{"compound": "V2W", "space_group": "I4/mmm", "method": "TM", "D(E) averaged from about 0.2 eV below to about 0.2 eV above EF [states/eV per atom]": 1.176, "average Fermi velocity [10⁵ m/s]": 4.147}
{"compound": "ScAgZnAl", "space_group": "F-43m", "system": "biaxial ε∥ = +2%, (001) plane", "method": "GGA-PBEsol", "remark": "doubtful: the average over energy may be far from the value at the Fermi level itself, and can even change the other way", "D(E) averaged from about 0.2 eV below to about 0.2 eV above EF [states/eV per atom]": 0.316}
{"compound": "LaRhGe", "space_group": "I41md", "method": "vdW-DF-cx", "D(E) averaged from about 0.2 eV below to about 0.2 eV above EF [states/eV per atom]": 0.602}
{"compound": "AlCu", "space_group": "P6/mmm", "system": "+1.2% uniaxial strain along [1-100]", "method": "AM05", "D(E) averaged from about 0.2 eV below to about 0.2 eV above EF [states/eV per atom]": 0.306, "strain energy Es [meV atom⁻¹]": 0.750, "uniaxial stress (+ tensile, − compressive) [GPa]": 1.520}
{"compound": "BaAuIn3", "space_group": "I4mm", "method": "MS2", "D(E) averaged from about 0.2 eV below to about 0.2 eV above EF [states/eV per atom]": 0.398}
{"compound": "NbTi", "space_group": "Cmmm", "method": "HSE12", "D(E) averaged from about 0.2 eV below to about 0.2 eV above EF [states/eV per atom]": 1.108, "average Fermi velocity [10⁵ m/s]": 4.534}
{"compound": "CoZn3", "space_group": "I4/mmm", "system": "on the lattice of CoPt3", "method": "LDA", "D(E) averaged from about 0.2 eV below to about 0.2 eV above EF [states/eV per atom]": 0.738, "average Fermi velocity [10⁵ m/s]": 3.557, "maximum atom-resolved spin moment [Bohr magnetons]": 0.000}
{"compound": "Zr2NiAu", "space_group": "P4mm", "method": "LDA", "D(E) averaged from about 0.2 eV below to about 0.2 eV above EF [states/eV per atom]": 0.685, "average Fermi velocity [10⁵ m/s]": 3.698}
{"compound": "vanadium diphosphide", "space_group": "C2/m", "method": "r²SCAN", "D(E) averaged from about 0.2 eV below to about 0.2 eV above EF [states/eV per atom]": 0.127, "shear modulus (VRH average) [GPa]": 130.1, "Young's modulus (Voigt–Reuss–Hill average) [GPa]": 307.2, "Poisson's ratio from the Hill-averaged bulk and shear moduli": 0.180, "aggregate compressional wave velocity VP [km/s]": 8.529, "isotropic aggregate VS [km/s]": 5.325}
{"compound": "hexagonal palladium monotelluride", "method": "r²SCAN", "D(E) averaged from about 0.2 eV below to about 0.2 eV above EF [states/eV per atom]": 0.515, "average Fermi velocity [10⁵ m/s]": 5.793, "Drude ħω_p (rms average over x, y and z) [eV]": 5.578, "Drude ħω_p (ab-plane component) [eV]": 5.047, "c-axis Drude plasma frequency [eV]": 6.512, "direction-averaged resistivity scaling figure of merit (ρ0λ) [10⁻¹⁶ Ω m²]": 10.50}
{"compound": "PdTe5", "space_group": "Cmmm", "system": "at a pressure of 1.5 GPa", "method": "r²SCAN", "remark": "doubtful", "D(E) averaged from about 0.2 eV below to about 0.2 eV above EF [states/eV per atom]": 0.342}
{"compound": "TiW2Sn", "space_group": "Ama2", "method": "GGA-PBEsol", "D(E) averaged from about 0.2 eV below to about 0.2 eV above EF [states/eV per atom]": 0.435, "shear modulus (VRH average) [GPa]": 99.28, "Young's modulus (Voigt–Reuss–Hill average) [GPa]": 257.9, "Poisson's ratio from the Hill-averaged bulk and shear moduli": 0.299, "aggregate compressional wave velocity VP [km/s]": 5.072, "isotropic aggregate VS [km/s]": 2.717}